A neutral Sc-on-Zn antisite in Sc2NiZn3 in R-3m (24-atom cell) was studied in DFT-r2SCAN, where its D(E) averaged from about 0.4 eV below to about 0.4 eV above EF equals 0.720 states/eV per atom.
Within DFT-HSE06, niobium nickel palladium sulfide (Nb4NiPdS8) in P-1 is found to have a calculated band gap of 0.00 eV.
Within DFT-HSE06, a (100) slab of strontium silver gallium silicide (SrAg2GaSi) (approximately 9 Å thick, indexed in the ordered unit cell, with Pd on the outermost Ag sites) (remark: doubtful) is found to have a WF of 3.51 eV.
Within DFT-PBEsol, neutral Va_In in rubidium thallium indium oxide (Rb2TlInO4) in P2/m (32 atoms per supercell, pure elements as reference) is found to have an E_form of 8.35 eV.
Y2Au2Bi intermetallic in P4/mbm was studied in MS-PBEl, where its D(E) averaged from about 0.2 eV below to about 0.2 eV above EF equals 0.521 states/eV per atom.
Within optPBE-vdW, a (11-20) slab of Pt2Ag intermetallic (~12 Å thick ({110} of the parent cubic lattice), outermost Ag replaced by Li) is found to have a D(E) averaged from about 0.2 eV below to about 0.2 eV above EF of 1.126 states/eV per atom.
NaAlPo2 in I4/mcm was studied in PET-MAD-S 1.6+D3(BJ) (machine-learned potential), where its min. optical phonon freq. at Γ (imag. as negative) equals 53.75 cm⁻¹.
Th2NSbO in I-4m2 was studied in MACE-MPA-0 (machine-learned potential), where its C44 equals 41.72 GPa, its Hill-averaged Poisson ratio equals 0.269, its speed of sound (longitudinal, polycrystalline) equals 4.156 km/s, its aggregate shear-wave velocity VS equals 2.336 km/s and its θD from the mean sound velocity equals 280.8 K.
Neutral H_i in lanthanum manganese gallium sulfide (La3MnGaS7) in P63 (24 atoms per supercell, pure elements as reference) was studied in DFT (LDA) (remark: not the ground state; doubtful: it includes the strain energy of another functional's geometry), where its E_form equals 1.03 eV.
Within DFT-r2SCAN, a (110) slab of strontium antimonide (SrSb2) in P21/m (12.7-Å-thick slab) is found to have a surface energy γ of 0.53 J m⁻².
A (101) slab of V8Mo intermetallic in I4/mmm (11.3-Å-thick slab) was studied in r2SCAN+SOC (remark: doubtful: it includes the strain energy of another functional's geometry), where its surface energy γ equals 2.79 J m⁻².
Within vdW-DF-cx, a neutral Al-on-Ni antisite in NiAl5 in I4/mcm (48-atom cell, Ni-rich) (remark: doubtful: it includes the strain energy of another functional's geometry) is found to have an E_form of 3.11 eV.